First-principles data

* HfSSe, neutral S-on-Se antisite in a sheet, 36-atom cell: WC ionization potential (IP) 5.89 eV
* ordered Cd<sub>0.75</sub>Zn<sub>0.25</sub>Se(010) slab [Cm], 8.4 Å thick layer: rSCAN (remark: doubtful: it includes the strain energy of another functional's geometry) γ<sub>surf</sub> 0.30 J m⁻²
* Sn<sub>2</sub>GeZnO<sub>4</sub> [Pm], 2D sheet, thickness of 2 layers: rVV10 electron band mass 1.12 m_0
* ScAlO3 [R3c], (11-20) surface, 7.7 Å film: GGA-PBE calculated smallest direct gap 3.680 eV
* MgZnSnGeO6 [R3]: GGA-PBEsol orientationally averaged effective hole mass (harmonic average) 2.204 m_0, shear modulus (VRH average) 75.69 GPa, Young's modulus (Voigt–Reuss–Hill average) 197.1 GPa, elastic stiffness c11 322.0 GPa, elastic stiffness c12 140.2 GPa, elastic stiffness c13 89.08 GPa
* Pt<sub>2</sub>SnS<sub>3</sub>Se<sub>3</sub> [Cm], 2D sheet, 1L: LDA heat of formation -0.40 eV/atom
* GeSi9 [I-4], Bi substituting for Ge, 1 in 4: r²SCAN (remark: doubtful: it includes the strain energy of another functional's geometry) ΔE<sub>sub</sub> 1.73 eV
* PtCoOSe [R3m], (11-20) surface, 7.9 Å film: PBE+U work function 4.96 eV
* MgZnTe2 [R3m]: CHGNet 0.3.0+D3(BJ) (machine-learned potential) volume 30.5 A^3/atom
* α-SnO [P4/nmm], sheet, 1 layer: r²SCAN+D3(BJ) (remark: doubtful: it includes the strain energy of another functional's geometry) heat of formation -1.32 eV/atom
* ordered K<sub>0.8</sub>Na<sub>0.2</sub>Cl(100) slab [C2/m], 6.4 Å thick layer: HSE06 calculated energy band gap 4.14 eV
* barium lithium hydride [Pm-3m]: GGA-PBEsol volume 12.3 A^3/atom